| Formula | Space group | System | Method | Remark | Overall reaction energy per atom removed [eV] |
|---|---|---|---|---|---|
| bulk crystalline AlF3 | R-3c | etch reaction AlF3(s) + PMe3(g) → AlF3(PMe3)(g) | HSE06-D3(BJ)//r2SCAN+rVV10 | only r2SCAN+rVV10 has a lab check's verdict | 1.47 |
| fluorinated α-Al2O3(0001), with 15.3 F per nm² | - | reaction Al* + 3 F* + Hdmae(g) → Al vacancy + AlF2(dmae)(g) + HF(g) (dmae = 2-dimethylaminoethoxide) at a top Al atom (originally bonded to 3 O and 3 F), 1.37 nm² cell | RPBE//r2SCAN+rVV10 | r2SCAN+rVV10 missed its lab check on which materials etch | 1.93 |
| HfF4(100) | - | reaction Hf* + 4 F* + 4 HI(g) → Hf vacancy + HfI4(g) + 4 HF(g) at a top Hf atom (originally bonded to 6 F), 1.52 nm² cell | ωB97M-V//r2SCAN+rVV10 | r2SCAN+rVV10 missed its lab check on which materials etch | 5.05 |
| chlorinated monoclinic HfO2(-111), with 9.2 Cl per nm² | - | reaction Hf* + 4 Cl* + NH3(g) → Hf vacancy + HfCl4(NH3)(g) at a top Hf atom (originally bonded to 4 O and 3 Cl), 1.31 nm² cell | r2SCAN+rVV10 | not checked against measurements; includes the strain of a crowded layer; may include a rearrangement of the surface | 0.44 |